First-principles data

With PET-OMAD-S (machine-learned potential), we obtain for ordered W0.5Mo0.5N (Amm2, orthorhombic) a bulk modulus B of 342 GPa.
With LDA, we obtain for Ga2NP (P-4m2, tetragonal) a bulk modulus B of 128 GPa.
With PET-OMat-S (machine-learned potential), we obtain for ordered Ta0.5Nb0.5Ru (P4/mmm, tetragonal) a bulk modulus B of 225 GPa.
With PET-OMAD-S (machine-learned potential), we obtain for ScGa2AlN4 (Pm) a bulk modulus B of 171 GPa.
Calculations on Sn4S7Se (R3m) with PET-MAD-S 1.6 (machine-learned potential) yield a bulk modulus B of 46 GPa.
With r2SCAN, we obtain for In3P2As (P3m1, trigonal) a bulk modulus B of 65 GPa.
Calculations on NaMg4LaSb4 (P2/m) with PET-OMat-S+D3(BJ) (machine-learned potential) yield a bulk modulus B of 42 GPa.
Calculations on PbSi2N4 (Cc) with GFN1-xTB (tight binding) yield a bulk modulus B of 145 GPa.